{"compound": "3R-TaS2", "space_group": "R3m", "method": "G0W0@r2SCAN", "band narrowing at EF from r2SCAN to G0W0 [%]": 2, "width of the occupied bands in r²SCAN-based single-shot GW [eV]": 6.71, "G_0W_0(r²SCAN) QP spectral weight Z at the Fermi energy": 0.643}
{"compound": "LiHfSe2", "space_group": "P-3m1", "method": "G0W0@r2SCAN", "band narrowing at EF from r2SCAN to G0W0 [%]": 2, "width of the occupied bands in r²SCAN-based single-shot GW [eV]": 1.09, "G_0W_0(r²SCAN) QP spectral weight Z at the Fermi energy": 0.666}
{"compound": "1T'-TaTe2", "space_group": "C2/m", "method": "G0W0@r2SCAN", "band narrowing at EF from r2SCAN to G0W0 [%]": -1, "width of the occupied bands in r²SCAN-based single-shot GW [eV]": 6.47, "G_0W_0(r²SCAN) QP spectral weight Z at the Fermi energy": 0.685}
{"compound": "Cs2Sb3Te6", "space_group": "C2/m", "method": "G0W0@r2SCAN", "band narrowing at EF from r2SCAN to G0W0 [%]": -1, "width of the occupied bands in r²SCAN-based single-shot GW [eV]": 4.75, "G_0W_0(r²SCAN) QP spectral weight Z at the Fermi energy": 0.653}